aniline adsorbed on bare cubic TaN(100), distorted, coverage 0.65 per nm², intact by r2SCAN+rVV10 (remark: the thin slab distorts; the surface is metastable, as it has a lower form) → shortest bond length between an C atom of the adsorbate and an Ta atom of the surface 2.33 Å, largest change in carbon-carbon bond length on adsorption 0.145 Å, largest change in C-N bond length on adsorption -0.037 Å